Calculated properties

hydroxylated α-cristobalite SiO2(101) (single silanols, 4.9 OH/nm²), band of the bend of CH bonded to two C and Hf (mixed with the C-C stretch of CH bonded to two C and Hf; the highest in wavenumber of 5 such; 2 modes per cell) at the reacting site after the step O-Hf(C5H5)(NMe2)(OH)* + H2O → O-Hf(C5H5)(OH)2* + HNMe2 (earlier: HfCp(NMe2)3 binds at O-H and loses NMe2 as HNMe2, then H2O replaces the grafted group's NMe2 with OH, releasing HNMe2), in-plane cell area of 1.6 nm² by DFT-PBEsol (remark: such values missed their lab check in r2SCAN+rVV10; the product may have lower forms) => intensity-weighted centroid of the harmonic frequencies 1425 1/cm